compound & symmetry & system & theory & remark & result \\
\hline
monoclinic Sn(SO$_3$)$_2$ & No. 14 & hole carriers & HSE06 + SOC & - & Seebeck coefficient at room temperature and a carrier concentration of 1e+18 cm⁻³ 606 uV/K; Seebeck coefficient at room temperature and a carrier concentration of 1e+19 cm⁻³ 408 uV/K; Seebeck coefficient at room temperature and a carrier concentration of 1e+20 cm⁻³ 217 uV/K; Seebeck coefficient at room temperature and a carrier concentration of 1e+21 cm⁻³ 67 uV/K \\
LaInPO & R-3m & holes & HSE06 + SOC & - & Seebeck coefficient at room temperature and a carrier concentration of 1e+18 cm⁻³ 600 uV/K; Seebeck coefficient at room temperature and a carrier concentration of 1e+19 cm⁻³ 402 uV/K; Seebeck coefficient at room temperature and a carrier concentration of 1e+20 cm⁻³ 207 uV/K; Seebeck coefficient at room temperature and a carrier concentration of 1e+21 cm⁻³ 55 uV/K \\
Ba3Ag2Te4 & C2/m & electrons & HSE06 + SOC & - & Seebeck coefficient at room temperature and a carrier concentration of 1e+18 cm⁻³ -451 uV/K; Seebeck coefficient at room temperature and a carrier concentration of 1e+19 cm⁻³ -259 uV/K; Seebeck coefficient at room temperature and a carrier concentration of 1e+20 cm⁻³ -105 uV/K; Seebeck coefficient at room temperature and a carrier concentration of 1e+21 cm⁻³ -24 uV/K \\
monoclinic Al$_3$BN$_4$ & No. 8 & electron carriers & HSE06 + SOC & - & Seebeck coefficient at room temperature and a carrier concentration of 1e+18 cm⁻³ -426 uV/K; Seebeck coefficient at room temperature and a carrier concentration of 1e+19 cm⁻³ -235 uV/K; Seebeck coefficient at room temperature and a carrier concentration of 1e+20 cm⁻³ -101 uV/K; Seebeck coefficient at room temperature and a carrier concentration of 1e+21 cm⁻³ -42 uV/K \\
chalcopyrite AgInSe$_2$ & - & hole carriers & r²SCAN + SOC & The undoped crystal's own electrons and holes change the coefficient by 10 μV/K or more up to 10¹⁸ per cm³ at 600 K and up to 10¹⁹ at 900 K, and the second set's often at heavier doping and lower temperature too. Those values, of which some even have their sign reversed, hang on the gap, and on giving electrons and holes the same relaxation time. r2SCAN usually makes a gap too narrow. HSE06 gives these bands a gap of 0.90 eV & Seebeck coefficient at room temperature and a carrier concentration of 1e+18 cm⁻³ 428 uV/K; Seebeck coefficient at room temperature and a carrier concentration of 1e+19 cm⁻³ 247 uV/K; Seebeck coefficient at room temperature and a carrier concentration of 1e+20 cm⁻³ 124 uV/K; Seebeck coefficient at room temperature and a carrier concentration of 1e+21 cm⁻³ 56 uV/K \\
GaAl4Sb5 & Imm2 & holes & HSE06 + SOC & - & Seebeck coefficient at room temperature and a carrier concentration of 1e+18 cm⁻³ 423 uV/K; Seebeck coefficient at room temperature and a carrier concentration of 1e+19 cm⁻³ 232 uV/K; Seebeck coefficient at room temperature and a carrier concentration of 1e+20 cm⁻³ 83 uV/K; Seebeck coefficient at room temperature and a carrier concentration of 1e+21 cm⁻³ 25 uV/K \\
skutterudite CoAs3 & Im-3 & holes & r²SCAN + SOC & The undoped crystal's own electrons and holes change the coefficient by 10 μV/K or more up to 10¹⁹ per cm³ at 600 K and up to 10¹⁹ at 900 K, and the second set's often at heavier doping and lower temperature too. Those values hang on the gap, and on giving electrons and holes the same relaxation time. r2SCAN usually makes a gap too narrow. HSE06 gives these bands a gap of 0.58 eV & Seebeck coefficient at room temperature and a carrier concentration of 1e+18 cm⁻³ 160 uV/K; Seebeck coefficient at room temperature and a carrier concentration of 1e+19 cm⁻³ 65 uV/K; Seebeck coefficient at room temperature and a carrier concentration of 1e+20 cm⁻³ 27 uV/K \\
NASICON-type MgTi$_4$(PO$_4$)$_6$ & - & electron carriers & HSE06 + SOC & The electrons are so heavy that they may hop rather than move in bands, which the calculation assumes & Seebeck coefficient at room temperature and a carrier concentration of 1e+18 cm⁻³ -763 uV/K; Seebeck coefficient at room temperature and a carrier concentration of 1e+19 cm⁻³ -564 uV/K; Seebeck coefficient at room temperature and a carrier concentration of 1e+20 cm⁻³ -366 uV/K; Seebeck coefficient at room temperature and a carrier concentration of 1e+21 cm⁻³ -168 uV/K \\
LaY2N3 & C2/m & electrons & r²SCAN + SOC & The undoped crystal's own electrons and holes change the coefficient by 10 μV/K or more up to 10¹⁸ per cm³ at 600 K and up to 10¹⁹ at 900 K, and the second set's often at heavier doping and lower temperature too. Those values hang on the gap, and on giving electrons and holes the same relaxation time. r2SCAN usually makes a gap too narrow. HSE06 gives these bands a gap of 1.04 eV & Seebeck coefficient at room temperature and a carrier concentration of 1e+18 cm⁻³ -439 uV/K; Seebeck coefficient at room temperature and a carrier concentration of 1e+19 cm⁻³ -248 uV/K; Seebeck coefficient at room temperature and a carrier concentration of 1e+20 cm⁻³ -92 uV/K; Seebeck coefficient at room temperature and a carrier concentration of 1e+21 cm⁻³ -23 uV/K \\
melilite-type Ba$_2$MgGe$_2$O$_7$ & - & hole carriers & r²SCAN + SOC & The holes are so heavy that they may hop rather than move in bands, which the calculation assumes & Seebeck coefficient at room temperature and a carrier concentration of 1e+18 cm⁻³ 794 uV/K; Seebeck coefficient at room temperature and a carrier concentration of 1e+19 cm⁻³ 595 uV/K; Seebeck coefficient at room temperature and a carrier concentration of 1e+20 cm⁻³ 396 uV/K; Seebeck coefficient at room temperature and a carrier concentration of 1e+21 cm⁻³ 195 uV/K \\
monoclinic Sr$_2$Ti$_6$O$_{11}$N$_2$ & No. 8 & hole carriers & HSE06 + SOC & The holes are so heavy that they may hop rather than move in bands, which the calculation assumes & Seebeck coefficient at room temperature and a carrier concentration of 1e+18 cm⁻³ 706 uV/K; Seebeck coefficient at room temperature and a carrier concentration of 1e+19 cm⁻³ 508 uV/K; Seebeck coefficient at room temperature and a carrier concentration of 1e+20 cm⁻³ 309 uV/K; Seebeck coefficient at room temperature and a carrier concentration of 1e+21 cm⁻³ 104 uV/K \\
Ag2CdI4 & I-42m & holes & HSE06 + SOC & - & Seebeck coefficient at room temperature and a carrier concentration of 1e+18 cm⁻³ 501 uV/K; Seebeck coefficient at room temperature and a carrier concentration of 1e+19 cm⁻³ 311 uV/K; Seebeck coefficient at room temperature and a carrier concentration of 1e+20 cm⁻³ 153 uV/K; Seebeck coefficient at room temperature and a carrier concentration of 1e+21 cm⁻³ 46 uV/K \\